Computed values

amorphous GaZnO_x (Ga/Zn = 5/1), Ga atom (bonded to 4 O; 3.76 Å from the defect) at interstitial H (charge -1; as a hydroxyl; nearest metals Ga at 2.5 Å, Ga at 2.6 Å, Ga at 2.6 Å, Ga at 2.7 Å and Ga at 2.8 Å)
functional: r²SCAN
remark: not checked against measurements; a learned potential made the glass; metals trap two of the electrons, and in HSE06 such forms are almost never as stable as charge +1; without the cell's charged background, about 0.2 eV higher per unit of positive charge; with the core hole its sign may differ
Ga 1s binding energy shift in the initial-state approximation, relative to the Ga mean in the pristine film: -0.26 eV
initial-state ΔBE(Ga 1s) vs. the same atom without the defect: 0.18 eV

O vacancy with added S near the interface of SiO2 on Si3N4, within non-crystalline Si3N4, 0.2 Å from interface no. 1
functional: HISS
remark: one site in one model; shallow levels aren't counted
stable charge state across the a-Si3N4 band gap: 0.00 e

amorphous HfO2 with 6.7 OH per nm², reaction InMe3 → InMe2* + Me* (InMe3 = trimethylindium), 1.19 nm² cell, gas at 10 Pa
functional: transition-state theory on r²SCAN+rVV10
remark: this method missed its lab check on sticking probabilities; one patch of a glass that a learned potential made; the saddle may be that of another motion; with estimated vibrations
lg(A/s⁻¹) for the forward reaction of the adsorbed reactant, T = 250 °C: 12.5
log10 of the first-order rate constant for reaction of the adsorbed species, in s⁻¹, at 250 °C: 9.8

gaseous Co(acac)(CO)2, acac: acetylacetonato
functional: r²SCAN-D4//PBE0-D3(BJ)
remark: a ground state's spin is unsure
singlet–triplet energy difference E(S) − E(T): -16.8 kJ mol⁻¹

pair of neutral He and S atoms in vacuum, lowest-lying state found, taken as positive with the positive pole at S
functional: scalar-relativistic r²SCAN
electric dipole moment at an internuclear distance of 0.25 Å: -0.53 D
electric dipole moment at an internuclear distance of 0.3 Å: -0.38 D
electric dipole moment at an internuclear distance of 0.35 Å: -0.42 D
electric dipole moment at an internuclear distance of 0.4 Å: -0.54 D
electric dipole moment at an internuclear distance of 0.45 Å: -0.65 D
electric dipole moment at an internuclear distance of 0.5 Å: -0.76 D

F_O defect in amorphous InGaZnO4, oxygen position formerly bound to gallium (1.91 Å) and indium (2.14, 2.26, 2.33 Å), electron chemical potential at the CBM, atomic references ½F2 and ½O2
functional: DD-PBE0
remark: a learned potential made the glass; not checked against measurements; one site in one model
formation energy at charge +1: -0.51 eV
formation energy at charge -1: 1.00 eV

gas-phase reaction AlCl2(NMe2) → AlHCl2 + MeN=CH2
functional: ωB97M(2)//PBE0-D3(BJ)
remark: not checked against measurements
298 K reaction enthalpy: 184.4 kJ mol⁻¹

CH3CH(CH3)N adsorbed on Si-terminated CoSi2(111)
functional: rev-vdW-DF2
minimum bond length from adsorbed-species nitrogen to surface silicon: 1.71 angstrom
minimum bond length from adsorbed-species nitrogen to surface cobalt: 1.88 angstrom
C–C bond length in the adsorbate: 1.53 angstrom
d(C–N) in the adsorbate: 1.45 angstrom

the reaction SiH3* → SiH2* + H* on Si-terminated Mo3Si(110)
functional: harmonic transition-state theory on optB88-vdW//rev-vdW-DF2
remark: the same calculation in rev-vdW-DF2 missed its lab check on barriers
log10 of the rate constant of the forward reaction in s⁻¹ at 200 °C: 11.8
log10 of the rate constant of the forward reaction in s⁻¹ at 300 °C: 12.0
log10 of the rate constant of the forward reaction in s⁻¹ at 400 °C: 12.2

an isolated pair of neutral Ge and Sn atoms, lowest electronic state found, spin-unrestricted
functional: scalar-relativistic r²SCAN
remark: spin-contaminated, so the true ground state's may differ
net number of unpaired electrons at 0.4 Å: 0.00
net number of unpaired electrons at 0.6 Å: 0.00

α-alumina (space group R-3c), Bi at the Al position, in the q = 0 charge state
functional: r²SCAN
remark: such values missed their lab check
ΔEB(O 1s) relative to the perfect crystal (initial state, mean of 3 atoms 2.1 Å from the defect centre): -0.27 eV
ΔEB(O 1s) relative to the perfect crystal (initial state, mean of 3 atoms 2.3 Å from the defect centre): -0.06 eV
mean O 1s BE shift vs. defect-free bulk in the initial-state approximation (2 atoms 3.1 Å from the defect centre, lower-valued of 2 groups at this distance): 0.12 eV
average initial-state O 1s core-level shift (CLS, binding-energy scale) from pristine bulk for 3 atoms in the shell 3.1 Å from the defect center, higher in value of the shell's 2 environments: 0.21 eV
ΔEB(O 1s) relative to the perfect crystal (initial state, mean of 3 atoms 4.2 Å from the defect centre): -0.27 eV

diffusion of the Mo self-interstitial along the coincidence interface of tetragonal MoSi2(110) with β-Si3N4(0001), matched at 3:1 surface cells, rotated by 29.9°, Si3N4 strained by 3.1% and 2.8%
functional: RPBE
remark: the same calculation in r2SCAN missed its lab check; an idealized interface; metastable, as the host can rebuild around the defect; a path might leave an antisite behind
ΔEm ([-111]): 2.35 eV
Em in the plane, perpendicular to [-111]: 2.35 eV
lowest activation energy for migration along the boundary minus that in the bulk: 1.09 eV
migration barrier in the easiest direction minus the bulk's, plus the segregation energy: -5.60 eV

Ta2N (ditantalum nitride) (space group P-31m), Au at the Ta position
functional: r²SCAN
QTAIM atomic charge q(Au): -0.75 e
Au magnetic moment: 0.0 Bohr magnetons
defect relaxation volume: 3.9 Å^3
minimum Au-N distance: 2.41 angstrom
minimum Au-Ta distance: 2.71 angstrom

amorphous oxide with a metal composition of In:Ga:Zn = 5:1:6, In atom (with a share of the trapped electrons; neighbours O at 2.15, 2.21, 2.24 and 2.26 Å; nearest metal Zn at 2.72 Å; 4.64 Å from the defect) at an O vacancy holding one H (charge -1; as H on metal; the missing O was bonded to 1 In, 1 Ga and 2 Zn; nearest metals Zn at 1.9 Å, Ga at 1.9 Å, In at 2.2 Å, Zn at 2.3 Å and Zn at 3.4 Å)
functional: HSE06 on r²SCAN geometries
remark: such values missed their lab check, which had only other elements; a learned potential made the glass; it may ionize in a larger cell; metals trap two of the electrons, and in HSE06 such forms are almost never as stable as charge +1
¹¹⁵In C_Q: -132 MHz
asymmetry ηQ of the quadrupole coupling tensor: 0.65

O-vacancy defect near the interface of an amorphous Al2O3 film on amorphous In3GaZn2O8, within non-crystalline Al2O3, 0.4 Å from interface no. 2
functional: TASK
remark: one site in one model; shallow levels aren't counted; a nearby site is lower; a lower state of another sort isn't counted; includes a wider rearrangement of the stack; a lower structure may be missing
preferred charge state for a Fermi level at the valence band top of amorphous In3GaZn2O8: 2 e
equilibrium charge state at EF = EC in a-In3GaZn2O8: 0.00 e

ZrCu2Zn (space group Fm-3m), r2SCAN structure
functional: PBEsol + Boltzmann transport with a constant mean free path
remark: not checked against measurements
orbital MR (B ⊥ I, Bλ = 100 T nm, three-axis average): 1.0 %
orbital MR (B ⊥ I, Bλ = 1000 T nm, three-axis average): 47 %
orbital Δρ∥/ρ0 averaged over three axes at Bℓ = 100 T·nm: 0.27 %
orbital Δρ∥/ρ0 averaged over three axes at Bℓ = 1000 T·nm: 6.2 %

*HCN → *CH + *N on the Al/Ni-terminated NiAl(110) facet
functional: rev-vdW-DF2
remark: this method missed its lab check
forward barrier Ea,fwd, referenced to the adsorbed reactant: 1.30 eV
transition-state energy referenced to the vapour-phase reactant: 0.08 eV

gas-phase reaction Si5H12 + H2O → Si(SiH3)3(OH) + SiH4
functional: transition-state theory on ωB97M-V//PBE0-D3(BJ)
remark: not checked against measurements; the barrier from the reactants' complex may be much higher
base-10 logarithm of the per-molecule reaction rate in s⁻¹ at 200 °C and p(co-reactant) = 100 Pa: -16.1
base-10 logarithm of the per-molecule reaction rate in s⁻¹ at 300 °C and p(co-reactant) = 100 Pa: -12.6
base-10 logarithm of the per-molecule reaction rate in s⁻¹ at 400 °C and p(co-reactant) = 100 Pa: -10.1

Mo (molybdenum) (space group Im-3m), Ti-C pair (Ti on Mo's site and interstitial C), supercell size: 108 sites
functional: r²SCAN
remark: not checked against measurements; the interaction reaches far, so further shells and periodic images may matter; only an order of magnitude, with no vibrational entropy
log₁₀ K_pair at 100 °C (dilute-limit equilibrium ratio of pair concentration to the product of isolated-solute concentrations, all per host atom): 4.6
log₁₀ K_pair at 400 °C (dilute-limit equilibrium ratio of pair concentration to the product of isolated-solute concentrations, all per host atom): 2.8

antipolar orthorhombic Pbca Hf0.5Zr0.5O2 with a magnesium cation fraction of 3.12% and a compensating oxygen-vacancy concentration of 1.56% of O sites, +2% biaxial strain relative to the polar phase's (001) plane, lowest-energy orientation for this phase, one Zr16Hf15MgO63 SQS cell
functional: HSE06 on r²SCAN+rVV10 geometries
remark: not checked against measurements
theoretical bandgap (counting any defect levels): 5.5 eV

α-quartz SiO2 (space group P3221), Mg on Si's site next to Sn on Si's site, net spin 1 μB at charge -1 and 0 μB at charge -2, in a metastable form at charge -2
functional: DD-r²SCAN
remark: such values missed their lab check
vertical emission energy for radiative capture of an electron by the defect in charge state -1: 3.64 eV
Franck-Condon photoionization energy for electron release from charge -2: 6.85 eV
Eem for hole capture at q = -2 (vertical, if radiative): 3.73 eV
vertical photoionisation energy for hole release from charge state -1: 6.94 eV

scission of surface-bound CH3C(C)NC(CH3)NC(CH2)CH2 into surface-bound CH3C(N)NC(CH2)CH2 and CH3CC on Cu(111)
functional: harmonic transition-state theory on rev-vdW-DF2
remark: this method missed its lab check on barriers
log10 of the rate constant of the forward reaction in s⁻¹ at 200 °C: 3.2
log10 of the rate constant of the forward reaction in s⁻¹ at 300 °C: 5.0
log10 of the rate constant of the forward reaction in s⁻¹ at 400 °C: 6.3
common logarithm of the rate constant of the back reaction in s⁻¹ per site, at 300 °C and unit coverages: 4.4

clean W(110), Cl atom (bonded to 3 W of the surface) of reacted ClF3 (split into Cl (on W) and 3 × F (on W)), surface coverage 0.88 nm⁻²
functional: PBEsol ΔSCF on r²SCAN+rVV10 geometries
remark: not checked against measurements; other products may be lower
Cl 2p3/2 chemical shift from chlorine bonded to 3 F in the free ClF3 molecule, vacuum-referenced by adding the adsorbate-free surface's work function: -7.97 eV

Al,V-codoped polar orthorhombic HfO2 (Pca2₁) with 6.25% Al and 6.25% V on the cation sites, zero external stress, random alloy modelled by one Hf28Al2V2O64 SQS
functional: GGA-PBEsol
remark: not checked against measurements
theoretical bandgap (counting any defect levels): 1.9 eV

gas-phase ligand exchange Ir(acac)(CO)2 + Si2H6 → IrH(CO)2 + CH3C(O)CHC(CH3)OSiH2SiH3, acac: acetylacetonate
functional: PW6B95-D3(BJ)//ωB97X-D3(BJ)
remark: not checked against measurements
ΔHr(T = 298 K): 146.6 kJ mol⁻¹

the gas-phase dissociative ionization e⁻ + Al(nPr)Cl → Al(nPr)⁺ + Cl + 2 e⁻
functional: PBE0-D3(BJ)//ωB97X-D3(BJ)
remark: not checked against measurements
thermodynamic energy threshold E_thr at 0 K: 10.99 eV

pair of neutral Na and Zn atoms in vacuum, lowest unrestricted SCF solution located
functional: scalar-relativistic Hartree-Fock
remark: unlike r2SCAN's
net number of unpaired electrons at 0.15 Å: 3
net number of unpaired electrons at 0.2 Å: 3

process e⁻ + SnF2(NH2)2 → SnF2(NH2)⁻ + NH2 (DEA, gas phase)
functional: PBE0-D3(BJ)//ωB97X-D3(BJ)
remark: not checked against measurements
thermodynamic energy threshold E_thr at 0 K: -0.15 eV

CoH(PF3)2* → CoH(PF3)* + PF3* on Al/Co-terminated CoAl(110)
functional: rev-vdW-DF2
remark: this method puts whole depositions too far uphill; a ligand is bound by another atom than usual; the program warned about an electronic state
energy change of the surface reaction, each species adsorbed on its own: -0.51 eV

amorphous InZnO_x (In/Zn = 1/5), O atom (bonded to 1 In and 3 Zn; 3.20 Å from the defect) at an O vacancy holding one H (charge +1; as H on metal; the missing O was bonded to 4 Zn; nearest metals Zn at 1.9 Å, Zn at 2.0 Å, Zn at 2.0 Å, Zn at 2.8 Å and Zn at 3.1 Å)
functional: HSE06 on r²SCAN geometries
remark: such values missed their lab check; a learned potential made the glass
oxygen-17 quadrupolar coupling C_Q: 6.45 MHz

amorphous InZnO_x (In/Zn = 1/2), O atom (bonded to 2 In and 2 Zn at 1.98 to 2.52 Å), pristine, quenched model 1
functional: LAK on r²SCAN geometries
remark: such values missed their lab check; a learned potential made the glass
oxygen-17 quadrupolar coupling C_Q: 2.69 MHz

Ga-substituted Al0.67Sc0.33N in the layered hexagonal phase, kept flat, with Ga at 16.7% cation-site occupancy, in-plane cell vectors of the wurtzite phase's (0001) plane scaled by +2% biaxial strain, one special quasi-random Al24Sc16Ga8N48 cell
functional: DFT-LDA
remark: not checked against measurements
cell length a: 3.314 angstrom
unit-cell dimension along the c axis: 4.408 angstrom